Calculated properties

compound, system, theory, remark, result
gaseous Co(dmamp)3, dmamp: 1-dimethylamino-2-methyl-2-propoxo, PBE0-D3(BJ), a ground state's spin is unsure, shortest Co-O distance (centre to ligand) 1.785 Å; longest Co-O distance (centre to ligand) 1.865 Å; shortest Co-N distance (centre to ligand) 2.214 Å; longest Co-N distance (centre to ligand) 4.705 Å; intrinsic atomic orbital charge on the central Co 1.57 e; Bader charge on the central Co 1.63 e
gaseous CoO2, name: cobalt dioxide, ωB97X-D3(BJ), a ground state's spin is unsure, shortest Co-O distance (center to ligand) 1.624 Å; longest Co-O distance (center to ligand) 1.770 Å; O-Co-O angle 180 degrees